First-principles data

1. Cs3CuBi2 (C2/m): r2SCAN volume 47 Å³ per atom
2. ZnIr₂Mg (Fm3̄m): r2SCAN volume 14 Å³ per atom
3. Ag2NiPdF6 (R-3): r2SCAN volume 13 Å³ per atom
4. RhO(OH) (rhodium(III) oxide hydroxide) (R3m), no spin: r2SCAN+U+rVV10 volume 9 Å³ per atom
5. Zn₃SeO₆ (R3): r2SCAN volume 10 Å³ per atom
6. As₄S₄N₂H₆ (C2): r2SCAN+D4 volume 19 Å³ per atom
7. Th₂PtCl₂ (R3̄m): r2SCAN+rVV10 volume 27 Å³ per atom
8. Cs4KInTe4 (I-4): r2SCAN+rVV10 volume 49 Å³ per atom
9. Mo₃BaSe₃ (P6₃/m): r2SCAN volume 23 Å³ per atom
10. WTaNaH₆ (F4̄3m): r2SCAN volume 8 Å³ per atom
11. VSbO₄ (vanadium antimonate) (Cmmm): r2SCAN+U volume 11 Å³ per atom
12. ThCuCsTe₃ (Cmcm): r2SCAN+rVV10 volume 36 Å³ per atom
13. BeYbSi (P6₃/mmc): r2SCAN volume 18 Å³ per atom
14. cubic K2SiH6 (Fm-3m): r2SCAN volume 13 Å³ per atom
15. Mn₄NBr₅ (P3̄m1): r2SCAN+U+rVV10 volume 23 Å³ per atom
16. LuAsS (I4/mmm): r2SCAN volume 20 Å³ per atom
17. PtUAs (P6₃/mmc): BEEF-vdW volume 21 Å³ per atom
18. NpCrSr₂O₆ (I4/m): r2SCAN+U volume 13 Å³ per atom
19. Pb₃NaCsF₈ (Pm3̄m): PBE volume 19 Å³ per atom
20. Zr₂Hf₆B₃Te₆ (R3̄m): r2SCAN+rVV10 volume 21 Å³ per atom
21. In₂CuAsSe₂ (I4̄m2): r2SCAN+rVV10 volume 26 Å³ per atom
22. Mn2FeF6 (P-31m): PBE volume 13 Å³ per atom
23. VMnBiO₅ (P1̄): r2SCAN+U volume 14 Å³ per atom
24. Be₂AgBS₄ (I4̄2m): HSEsol volume 15 Å³ per atom
25. GaCo₂V₂Sb (I4̄2d): r2SCAN+rVV10 volume 15 Å³ per atom
26. Pd6In5 (P3m1): r2SCAN volume 18 Å³ per atom
27. Cu₂LaO₄ (I4₁/a): r2SCAN volume 12 Å³ per atom
28. MnVTe2 (R-3m): r2SCAN+rVV10 volume 24 Å³ per atom
29. Hg₃Cl₂ (I4/mmm): r2SCAN+D3 volume 32 Å³ per atom
30. Sb₃AsTe₃ (R3m): r2SCAN+rVV10 volume 30 Å³ per atom
31. W₂KO₆ (P4/mmm): r2SCAN volume 13 Å³ per atom
32. InMgCa (P6̄2m): PBE volume 28 Å³ per atom